Simulation summary

According to PET-OMat-S (machine-learned potential), tetragonal HfZrTiNi [I4/mmm, tetragonal] has a compression modulus of 116 GPa.

According to PET-OMat-S (machine-learned potential), a 2D sheet of monoclinic VTe$_{2}$ [C2/m, monoclinic] (layer count 1) (remark: doubtful: it includes the strain energy of another functional's geometry) has an enthalpy of formation of -0.3 eV atom⁻¹.

At the hybrid DFT (HSE06) level, a (010)-oriented slab of CaZr$_{5}$N$_{6}$ (≈15-Å-thick layer, film plane {110} in the underlying cubic frame, outermost N exchanged for O) shows a DOS near E$_{F}$ (about ±0.2 eV) of 0.348 states/eV per atom.

According to DFT (r2SCAN), orthorhombic Ti$_{4}$Cu$_{3}$Ag$_{3}$ [Amm2, orthorhombic] (remark: not the ground state) has a crystal density of 7.578 g cm⁻³, a mean distance to the closest neighbouring atom of 2.673 angstrom, a unit cell dimension a of 4.501 angstrom, a unit-cell edge length b of 4.502 angstrom, a cell length c of 15.26 angstrom and an average nearest-neighbor distance around Cu (CN = 14) of 2.839 angstrom.

According to hybrid DFT (HSE06), the (100) surface of Ta3Mo5 [I4/mmm] (4.5 Å film) has a WF of 4.6 eV.

At the DFT (PBEsol) level, the (100) surface of In2PSb [C2] (4.4 Å film) shows a surface energy of 0.4 J m⁻².

According to DFT (r2SCAN), a neutral Ag self-interstitial (Ag$_{\mathrm{i}}$) in tetragonal AgAlO$_{2}$ [I$\bar{4}$2d, tetragonal] (32 atoms per supercell) (remark: doubtful: the result may have an error that comes from the set-up or the analysis) has a largest displacement of a host atom of 2.515 angstrom.

According to r2SCAN+SOC, the (101) facet of tetragonal WGe$_{2}$ [I4/mmm, tetragonal] (6.1 Å thick) has a WF of 4.9 eV.

According to DFT (PBEsol), the (11$\bar{2}$0) facet of trigonal Mg$_{2}$HgZnTe$_{4}$ [P3m1, trigonal] (9.0 Å thick) has a surface energy of 0.2 J m⁻².

According to DFT (PBEsol), trigonal Ba$_{3}$Ru$_{2}$ZnO$_{9}$ [P$\bar{3}$m1, trigonal] has a DOS near E$_{F}$ (about ±0.4 eV) of 0.597 states/eV per atom.

According to TM, Pd substituting for Ir (11-fold site) in Sc2Hf2Ir3 [R-3m] (1 in 21) has a DOS near E$_{F}$ (about ±0.4 eV) of 0.388 states/eV per atom.

At the HISS level, the (100) facet of orthorhombic Cs$_{2}$RbMnO$_{4}$ [Imm2, orthorhombic] (9.4 Å thick) shows a net magnetic moment μ of 0.2 Bohr magnetons per atom.

According to PET-OMat-S (machine-learned potential), tetragonal MnCoNi$_{2}$ [I4/mmm, tetragonal] has a polycrystalline shear modulus in the Voigt-Reuss-Hill approximation of 80.45 GPa, a Hill-averaged Young's modulus of 205.5 GPa, a second-order elastic constant C$_{11}$ of 200.2 GPa, a second-order elastic constant C$_{12}$ of 134.5 GPa, a second-order elastic constant C$_{13}$ of 119.5 GPa and a second-order elastic constant C$_{33}$ of 238.8 GPa.

According to DFT (PBEsol), the (001) facet of orthorhombic Lu$_{2}$TiO$_{5}$ [Cmcm, orthorhombic] (15.4 Å thick) has a surface energy of 1.4 J m⁻².

At the MACE-MPA-0 (machine-learned potential) level, the (110) facet of tetragonal Ru$_{2}$Co$_{2}$CuAl$_{5}$ [P4/mmm, tetragonal] (8.4 Å thick) shows a surface energy of 1.9 J m⁻².

According to r2SCAN+SOC, tetragonal Hf$_{2}$Pd$_{3}$Ag [P4mm, tetragonal] has a DOS near E$_{F}$ (about ±0.2 eV) of 0.337 states/eV per atom.

At the DFT (PBEsol) level, an Ir substitutional on Co (IrCo) in cubic FeCoNiAl [F$\bar{4}$3m, cubic] (1/8 substitution) shows a unit cell dimension a of 5.677 angstrom, a doped-site bond distance d$_{avg}$, averaged over the 8 nearest neighbours of 2.520 angstrom and a ΔV/V (per-atom volumes) of 1.384 %.

According to DFT (PBEsol), a neutral Rb vacancy in RbMg4Sb3 [P4/mmm] (32-atom cell, from the pure elements) has a defect formation energy of 2.6 eV.

At the hybrid DFT (HSE06) level, tetragonal LaAgIn$_{5}$ [P4/mmm, tetragonal] shows a DOS near E$_{F}$ (about ±0.4 eV) of 0.374 states/eV per atom.

At the DFT (r2SCAN) level, tetragonal Sr$_{2}$AgGa$_{3}$Ge$_{4}$ [P$\bar{4}$m2, tetragonal] shows a DOS near E$_{F}$ (about ±0.4 eV) of 0.290 states/eV per atom.

At the EAM (force field) level, Ta2Ti2Mo5 [Fmm2] shows a compression modulus of 205 GPa.

According to hybrid DFT (HSE06), tetragonal In$_{4}$SnTe$_{5}$ [I4/mmm, tetragonal] (remark: doubtful: it includes the strain energy of another functional's geometry) has an enthalpy of formation of -0.3 eV atom⁻¹.

At the DFT (PBEsol) level, the (10$\bar{1}$0) facet of hexagonal YNi$_{2}$Ga [P6$_{3}$/mmc, hexagonal] (10.6 Å thick) (remark: doubtful) shows a DOS near E$_{F}$ (about ±0.2 eV) of 0.724 states/eV per atom.

According to DD-r2SCANH, tetragonal Sr$_{2}$MnGe$_{2}$OS$_{6}$ [P$\bar{4}$2$_{1}$m, tetragonal] (remark: not the ground state) has a calculated largest gap near E$_{F}$ of 3.744 eV, a calculated energy separation between the highest filled and lowest empty states of 3.744 eV and a maximum atom-resolved spin moment of 4.453 μ_B. Experimentally, it has a band gap of 3.51 eV (tetragonal).